First-principles data

formula, case, functional, partial charge of the reacting W atom at the transition state from Bader analysis [e], partial charge of the reacting Mo atom at the transition state from Bader analysis [e]
bare (110) face of tungsten, "reaction [C5H4N]* + Mo(NtBu)2(NMe2)2 → NMe2* + [C5H4N]Mo(NtBu)2(NMe2)* (Mo(NtBu)2(NMe2)2 = bis(tert-butylimido)bis(dimethylamido)molybdenum) at a full inhibitor layer of pyridine (bound by pyridine → C5H4N* + ½ H2; 4.7 per nm²), less one molecule per cell,, 1.48 nm² cell", r2SCAN+rVV10, 0.12, 2.25